With PET-MAD-S 1.6+D3(BJ) (machine-learned potential), we obtain for Sr2Ag4TeS3 (Amm2) a ΔH_f of -0.95 eV/atom. Calculations on the point defect V_Hf^0 in Ca2HfTaN4 (No. 10) (32-atom supercell) with HSE06 hybrid DFT yield a density of states within about 0.4 eV of the Fermi energy of 0.001 states/eV per atom. With GGA-PBEsol, we obtain for SrMg5In6 (No. 65) a ΔH_f of -0.17 eV/atom. Calculations on Ag substituting for Ge in Fe3Ge (Fm-3m) (1 in 8) with r2SCAN meta-GGA yield a unit-cell edge length a of 5.792 Å, an average bond length at the dopant site (8 nearest neighbors) of 2.561 Å and a ΔV/V (per-atom volumes) of 2.084 %. Calculations on MgZn4Se4S (No. 5) with HSE06 hybrid DFT yield a unit-cell edge length a of 5.675 Å, a b-axis lattice constant of 28.57 Å, a unit-cell edge length c of 4.014 Å, a mass per unit volume of 4.572 g/cm³, an avg. NN distance r_NN of 2.448 Å and an average distance d_avg from S to the 4 nearest atoms of 2.383 Å. Calculations on the point defect Ga_Zn (site 4 of 5) in MgZn5S4Se2 (No. 8) (substituted fraction x = 1/10) with r2SCAN meta-GGA yield a unit-cell edge length a of 20.49 Å, a b-axis lattice constant of 3.924 Å, a unit-cell edge length c of 6.418 Å, an average bond length at the dopant site (4 nearest neighbors) of 2.512 Å and a ΔV/V (per-atom volumes) of 1.743 %. With GGA-PBEsol, we obtain for Cu4SiGeTe6 (No. 8) a bulk elastic modulus of 60 GPa. Calculations on the point defect P_Te in BaLaTe2 (No. 166) (substituted fraction x = 1/14) with r2SCAN meta-GGA yield a density of states within about 0.4 eV of the Fermi energy of 0.463 states/eV per atom. Calculations on Ni5Si (Cmmm) with HSE06 hybrid DFT yield a density of states within about 0.4 eV of the Fermi energy of 0.284 states/eV per atom, a spin polarization P close to the Fermi level of -13.47 % and a maximum spin magnetic moment on a single atom of 0.804 μ_B. With GGA-PBEsol, we obtain for the (001) surface of NiBiSe (P213) (12.3 Å film) a surface energy σ of 0.60 J m-2. Calculations on the point defect S_Se (site 2 of 3) in SrPSe3 (No. 14) (substituted fraction x = 1/24) with HSE06 hybrid DFT yield an energy of substitution of -0.22 eV. Calculations on the point defect Cr_Fe in R-phase BiFeO3 (substituted fraction x = 1/6) with GGA-PBEsol yield a computed maximum gap around the Fermi energy of 0.464 eV and a computed gap between the highest occupied and lowest unoccupied levels of 0.464 eV. With PET-OMat-S (machine-learned potential), we obtain for Ga4Al2PBi5 (No. 146) a bulk elastic modulus of 39 GPa. With r2SCAN meta-GGA, we obtain for La4RhAg3 (Pmm2) a density of states within about 0.4 eV of the Fermi energy of 0.845 states/eV per atom. Calculations on the (110) surface of CrIr (P4/mmm) (5.6 Å film) with PBEsol+SOC (remark: doubtful: the cells may be in different spin or electronic states, so their differences needn't come from the stated change) yield a density of states within about 0.2 eV of the Fermi energy of 1.334 states/eV per atom. Calculations on Na substituting for Sc in ScTe (P63/mmc) (1 in 16) with r2SCAN meta-GGA yield a density of states within about 0.4 eV of the Fermi energy of 0.609 states/eV per atom.